DFT results

compound; symmetry; case; functional; remark; result
Cl6 Cr1 Mg1 Rb1; P312; at the lattice parameters of RbMgCrBr6; HSE06; doubtful; reciprocal of the direction-averaged inverse hole effective mass 6.343 mₑ
C4H24Cl2N8NiO8Se4; P-1; at the lattice parameters of C4H24Cl2N8NiO8S4; rVV10; doubtful; reciprocal of the direction-averaged inverse hole effective mass 2.577 mₑ
Cs2PdF6; Fm-3m; -; r2SCAN; doubtful; reciprocal of the direction-averaged inverse hole effective mass 6.122 mₑ
PbSbAsO6; P312; on the lattice of BaSbAsO6; SCAN; -; reciprocal of the direction-averaged inverse hole effective mass 0.704 mₑ
Al2 Ga2 P1 Sb3; P1; P1 ordered phase, 42% dissimilar pairs; PBEsol; -; "reciprocal of the direction-averaged inverse hole effective mass 0.137 mₑ; energy relative to the C2 ordering 9.563 meV per atom"
Ge2SnSiO8; Pmmm; +1% uniaxial strain along [001]; PBEsol; -; "reciprocal of the direction-averaged inverse hole effective mass 1.472 mₑ; energy difference ΔE with respect to the unstrained lattice 1.174 meV per atom; uniaxial tensile stress (negative in compression) 4.162 GPa"
Mg4 Rb1 Sb3; P4/mmm; -; LMBJ; -; reciprocal of the direction-averaged inverse hole effective mass 0.648 mₑ
Li1 Na1 S2 Zn1; P3m1; ε_biax = +1.5% in the (0001) plane; TASK; -; reciprocal of the direction-averaged inverse hole effective mass 0.996 mₑ
Al6 S1 Se3 Te2; P3m1; ε_biax = -1% in the (0001) plane; TM; -; reciprocal of the direction-averaged inverse hole effective mass 0.329 mₑ
C3H12AlN; R3m; -; PBEsol; doubtful; reciprocal of the direction-averaged inverse hole effective mass 3.136 mₑ
KNaCdSnS4; I-4; +2.25% shear strain between [100] and [001]; r2SCAN; -; "reciprocal of the direction-averaged inverse hole effective mass 0.961 mₑ; energy difference ΔE with respect to the unstrained lattice 0.574 meV per atom; stress in shear 0.306 GPa"
KHg2Cl5; Immm; -; HSE06; doubtful; reciprocal of the direction-averaged inverse hole effective mass 2.645 mₑ
In2Si2O7; C2/m; -3% biaxial strain in the (010) plane; AK13; doubtful; reciprocal of the direction-averaged inverse hole effective mass 2.996 mₑ
Mo1 S5 Te1 W2; P3m1; -; r2SCAN+D3(BJ); -; reciprocal of the direction-averaged inverse hole effective mass 0.999 mₑ
CdSnP2 (cadmium tin phosphide); P-4m2; -; r2SCAN; -; "reciprocal of the direction-averaged inverse hole effective mass 0.106 mₑ; 50th-percentile optical transition energy 3.924 eV"
wurtzite MgTe; P63mc; -4.5% uniaxial strain along [11-20], other dimensions held; r2SCAN; -; "reciprocal of the direction-averaged inverse hole effective mass 0.545 mₑ; energy difference ΔE with respect to the unstrained lattice 12.67 meV per atom; uniaxial tensile stress (negative in compression) -2.762 GPa"
Hg1 Mg2 Te4 Zn1; Aem2; -; AK13; -; reciprocal of the direction-averaged inverse hole effective mass 0.456 mₑ
IrN2; P21/c; -; TM; -; reciprocal of the direction-averaged inverse hole effective mass 0.394 mₑ
Cs1 Cu6 Rb1 Se4; Cm; -; r2SCAN; doubtful; reciprocal of the direction-averaged inverse hole effective mass 0.368 mₑ
B2 Ga1 La1 O6; R-3; -; MS2; doubtful; reciprocal of the direction-averaged inverse hole effective mass 3.317 mₑ
Ge2 S3 Sn1; P21/m; at the lattice parameters of SnGe2Se3; rev-vdW-DF2; -; reciprocal of the direction-averaged inverse hole effective mass 0.507 mₑ
MnTiF6; P-1; -1% biaxial strain in the (010) plane; PBEsol; doubtful; reciprocal of the direction-averaged inverse hole effective mass 1.645 mₑ
Na2 O4 P1 Tl1; I-42m; -; optPBE-vdW; -; reciprocal of the direction-averaged inverse hole effective mass 0.940 mₑ
Ge3 O8 Pb5; I4mm; -; r2SCAN; -; "reciprocal of the direction-averaged inverse hole effective mass 1.536 mₑ; 50th-percentile optical transition energy 5.219 eV"